| formula | space group | system | functional | remark | result |
|---|---|---|---|---|---|
| hexagonal hafnium diboride | P6/mmm | platinum hopping between interstitial positions | optB86b-vdW on r2SCAN geometries | not checked against measurements; may not be converged with the cell's size | highest saddle-point energy along the Pt diffusion path relative to bulk Pt 12.58 eV |
| β-Si3N4 | P63/m | Mg on Si's site next to interstitial H, net spin 1 μB at charge 0 and 0 μB at charge -1, in a metastable form at charge 0 | HSE06 + one-dimensional multiphonon theory | from an extrapolated curve; near or past the s-wave limit, so it only shows fast capture; such values missed their lab check badly, and real capture can be far faster | direct nonradiative multiphonon hole capture cross section at T = 300 K, initial charge state -1 3.2e-12 cm²; direct nonradiative multiphonon hole capture cross section at T = 150 K, initial charge state -1 6.6e-12 cm²; direct nonradiative multiphonon hole capture cross section at T = 450 K, initial charge state -1 2e-12 cm²; hole capture coefficient C_p at 300 K by direct multiphonon capture, initial charge state -1 3.7e-05 cm³/s; E_a of the hole-capture cross-section σ_p(T) around 300 K (initial charge state q = -1) -0.03 eV |
| a-InZnO (In:Zn = 2:1) | - | In atom (with a share of the trapped electrons; neighbours O at 2.09, 2.20, 2.20 and 2.46 Å; nearest metal In at 3.13 Å; 1.71 Å from the defect) at an O vacancy (charge 0; the missing O was bonded to 3 In and 1 Zn; nearest metals In at 1.7 Å, In at 2.2 Å, Zn at 2.3 Å, In at 2.7 Å and Zn at 3.4 Å) | r2SCAN ΔSCF | not checked against measurements; a learned potential made the glass; it may ionize in a larger cell | core-electron binding energy shift ΔCEBE of In 3d from the In mean in the defect-free film -0.71 eV |
| interstitial O near the interface of SiO2 on 4H-SiC(11-20) | - | 7.4 Å into the 4H-SiC from interface 2, bonded to 1 C + 1 Si at charge 0, bonded to 4 Si at charge -2 | HISS | one site in one model; one charge is only metastable; the same calculation in HSE06 missed its lab check | Fermi level above the 4H-SiC VBM at which charge states 0 and -1 have equal formation energy 4.04 eV |
| w-BeO | - | stress-free, uniform polarization reversal through the layered hexagonal structure | DFT-PBEsol | the same calculation in r2SCAN+rVV10 missed its lab check; the saddle didn't fully converge; real films switch at far lower fields | intrinsic switching field from the maximum slope of the energy path, forward 52.2 MV/cm; E_c (intrinsic, max. path slope, backward) 51.2 MV/cm |
| hexagonal lanthanum oxide | P-3m1 | (Hf_La + V_La) complex, charge -1, spin 1/2, about C1 symmetry, nucleus: O with 1 Hf at 2.09 Å, 1 O at 2.20 Å and 2 La at 2.41 to 2.56 Å, part of the defect, 2.2 Å from the atom with the most spin | r2SCAN on HSE06 geometries | this charge is never the stable one; not fully relaxed; in a test radical the isotropic part was over 25% off the all-electron value | Fermi contact hyperfine coupling a_iso of ¹⁷O -89.8 MHz; uniaxial hyperfine constant b of the oxygen-17 nucleus (A∥ = a + 2b) -71.0 MHz |
| parallel bilayer GaS with AbbA BccB stacking | - | under a vertical pressure of 2 GPa, sites lettered from the bottom, anions in capitals | HSE06 on r2SCAN+rVV10 geometries | not checked against measurements | atom-averaged electrostatic potential of the upper layer minus that of the lower layer -15.0 mV |
| inward diffusion of F at the Sc-terminated ScSi(010) surface | - | axes c < a < b, the most weakly bound atom of an adsorbed layer of 10.3 F atoms/nm² (6 per cell), with the others left on the surface, from its most stable site up to 2.15 Å deep to that 2.15 to 4.3 Å deep | r2SCAN+rVV10 on rescaled rev-vdW-DF2 geometries | not checked against measurements; metastable, as a structure with another adatom moved lies lower; a whole plane shifted sideways, so it may depend on the slab's size; a lower minimum on the outer side makes the barrier from there higher; the saddle leads to a state with a displaced host atom; the saddle leads to a state with another adatom moved | ZPE-uncorrected overall barrier 1.27 eV |
| hydroxylated wurtzite ZnO(0001) with a bridging OH density of 5.6 × 10¹⁴ cm⁻² | - | Sn atom (in C8H21N2Sn; bonded to 2 N and C, and to 2 O of the surface) of the adsorbed product of the step O-H* + Sn(tBu)(NMe2)3 → O-Sn(tBu)(NMe2)2* + HNMe2, coverage 0.92 per nm² | r2SCAN ΔSCF on r2SCAN+rVV10 geometries | not checked against measurements; the slab has an unscreened polarization field; the product may have lower forms | core-level Sn 3d5/2 binding-energy shift (relative to Sn bonded to 3 N and C in gaseous Sn(tBu)(NMe2)3) -2.02 eV; initial-state part of the Sn 3d5/2 shift (relative to Sn bonded to 3 N and C in gaseous Sn(tBu)(NMe2)3) -0.99 eV; final-state (screening) part of the Sn 3d5/2 shift (relative to Sn bonded to 3 N and C in gaseous Sn(tBu)(NMe2)3) -1.03 eV |
| CuCl2(001) | - | reaction Cu(tfac)2* → Cu vacancy + Cu(tfac)2(g) (tfac = trifluoroacetylacetonate) at a top Cu atom (originally bonded to 4 Cl), 1.67 nm² cell | rev-vdW-DF2//r2SCAN+rVV10 | not checked against measurements; a lower magnetic state may exist; a state is an ion pair, not a neutral adsorbed molecule; its electronic state is in doubt | energy change on desorption of the etch product 1.41 eV |
| 4H-SiC | P63mc | S on C's site, 4H polytype, charge +1, spin 1/2, on the hexagonal site of C, about Cs symmetry, nucleus: C with 4 Si at 1.88 to 1.90 Å, 4.46 Å from the atom with the most spin, mean of 3 alike | r2SCAN on HSE06 geometries | - | N↑ − N↓ in the atom's Voronoi cell 0.012 electrons |
| aqueous [Ni(HO2)(H2O2)(O2)(H2O)3]/[Ni(HO2)3(H2O)3]⁻ redox couple | - | ligand, in any protonation state: peroxide | ωB97M-V/SMD//B3LYP-D4 with no outer waters and a literature proton hydration energy | this method missed its lab check; the method's mean absolute error on like measurements is 0.49 V; a ligand is largely a radical, so the oxidation state is only formal | standard half-cell reduction potential versus SHE 0.26 V |
| HZO | P2_1 | Au_Hf center, an ordered alloy | DD-RSH-CAM | - | emission linewidth at 300 K for electron capture by the -1 charge state 0.81 eV |
| the second intermediate in the aqueous cleavage of the In-O bond of In(OH)2(H2O)-OIn(OH)2(H2O) (a cluster model of In2O3) by oxalic acid | - | 3 further explicit waters, etchant at 1 mol/L, a path on which the metal first binds the new group; at this point: with the bond whole and a new group other than water on the metal | ωB97M-V/SMD//B3LYP-D4 | - | bond order (Wiberg) of the In–O linkage to the departing fragment 0.39 |
| α-cristobalite SiO2(101) with 4.9 single silanols per nm² | - | band of the O-H stretch of OH bonded to Hf (one mode per cell) at the reacting site after the step Hf-O-H* + AlMe3 → Hf-O-AlMe2* + CH4 (earlier: HfCl4 binds at O-H and loses Cl as HCl, then H2O replaces the grafted group's Cl with OH, releasing HCl (three times)), 1.6 nm² cell | r2SCAN+rVV10 | such values missed their lab check in r2SCAN+rVV10; the product may have lower forms | harm. freq. 3866 cm-1; anharmonic frequency (Morse estimate) 3680 cm-1; harmonic frequency with H replaced by D 2817 cm-1 |
| ferroelectric LiNbO3 | R3c | Ag on Li's site, with the pure elements as reservoirs | DFT-HSE06 | not checked against measurements | formation energy with the Fermi level at midgap 4.18 eV; lowest-formation-energy charge state at midgap 0.00 e; defect formation energy of the +4 charge state for E_F at the valence band edge -1.22 eV; defect formation energy of the +3 charge state for E_F at the valence band edge -0.23 eV; defect formation energy of the +2 charge state for E_F at the valence band edge 0.85 eV; defect formation energy of the +1 charge state for E_F at the valence band edge 2.42 eV |
| an O vacancy near the interface of amorphous SiO2 on β-Ga2O3(010) | - | 0.8 Å into the β-Ga2O3 from interface 1, at a site bonded to 2 Ga + 1 Si | DFT-HSE06 | one site in one model | M_tot (spin) for charge state +1 1 Bohr magnetons; smallest Ga-Ga interatomic distance across the vacant site (charge state +1) 2.96 angstrom; largest atomic Hirshfeld spin population, on Ga, charge state +1 0.38 Bohr magnetons |
| amorphous In-Zn oxide (In:Zn = 5:1) | - | O atom (of a hydroxyl; neighbours In at 2.18 Å (which has 6 O), In at 2.19 Å (5 O), In at 2.32 Å (6 O); H at 0.983 Å; 0.98 Å from the defect) at interstitial H (charge +1; as a hydroxyl; nearest metals Zn at 2.3 Å, In at 2.4 Å, In at 2.4 Å, In at 2.6 Å and In at 3.7 Å) | r2SCAN ΔSCF | a learned potential made the glass; without the cell's charged background, about 0.2 eV higher per unit of positive charge | core-electron binding energy shift ΔCEBE of O 1s from the O mean in the defect-free film 1.61 eV |
| hydroxylated m-HfO2(001) (7.6 bridging OH nm⁻²) | - | reaction O-AlMeCl* + H2O → O-AlCl(OH)* + CH4 (co-reactant's ligand exchange; following O-H* + AlMe2Cl → O-AlMeCl* + CH4; the grafted Al is bonded to two O and one OH of the surface), 1.06 nm² cell | transition-state theory on rev-vdW-DF2//r2SCAN+rVV10 | r2SCAN+rVV10 missed its lab check on barriers; the barrier may be largely the molecule's release from another site | base-10 logarithm of the forward reaction rate constant (s⁻¹) from the adsorbed complex at 400 °C 5.8 |
| tetragonal Ru2Al3 | I4/mmm | vanadium atom occupying an aluminum lattice site, the lowest of the inequivalent sites, rich limits set by the pure elements or spontaneous vacancies, ignoring other compounds | RPBE on r2SCAN geometries | not checked against measurements | dissolution energy of V from bulk V (Ru-rich) -0.68 eV; dissolution energy of V from bulk V (Al-rich) 0.44 eV |
| bilayer of HfSSe (S-Hf-Se from the bottom) in AbC AbC stacking | - | sites lettered from the bottom, anions in capitals | HSE06 on r2SCAN+rVV10 geometries | not checked against measurements | valence band edge E_v at the zone centre relative to the vacuum above the top surface -6.362 eV; layer 1 character of the valence-band maximum (bottom layer = 1) 28 %; layer 2 character of the valence-band maximum (bottom layer = 1) 72 %; E_CBM(M) − E_vac (top side) -4.892 eV; fraction of the CBM probability density in layer 1 from the bottom 66 %; fraction of the CBM probability density in layer 2 from the bottom 34 % |
| monoclinic ZrO2 | P21/c | Ta on Zr's site next to interstitial H, charge +1, spin 1/2, about C1 symmetry, nucleus: O with 1 Ta at 2.09 Å and 3 Zr at 2.17 to 2.28 Å, 2.09 Å from the atom with the most spin | PBEsol on HSE06 geometries | this charge is never the stable one | Fermi contact hyperfine coupling a_iso of ¹⁷O 0.90 MHz; uniaxial hyperfine constant b of the oxygen-17 nucleus (A∥ = a + 2b) -7.05 MHz; nuclear quadrupole coupling constant of ¹⁷O -1.31 MHz; N↑ − N↓ in the atom's Voronoi cell 0.063 electrons |
| cation-deficient wurtzite Zn0.67Mg0.33O with 4.17% of cation sites vacant to compensate Ce on 4.17% of cation sites | - | stress-free, one quasi-random Zn28Mg16Ce2O48 cell, uniform polarization reversal through the layered hexagonal structure | DFT-r2SCAN | the same calculation in r2SCAN+rVV10 missed its lab check; real films switch at far lower fields | intrinsic switching field from the maximum slope of the energy path, forward 8.2 MV/cm; E_c (intrinsic, max. path slope, backward) 10.7 MV/cm |
| anatase TiO2 with 1 Mg for Ti and 1 W for Ti in 16 formula units | - | lowest arrangement found, stress-free, space group Pmm2, the ideal anatase cell's axes a ≤ b | r2SCAN+rVV10 | not checked against measurements | unit-cell edge length a 3.784 angstrom; b 3.788 angstrom; unit cell parameter c 9.555 angstrom; formula unit volume V_fu 34.24 Å^3 |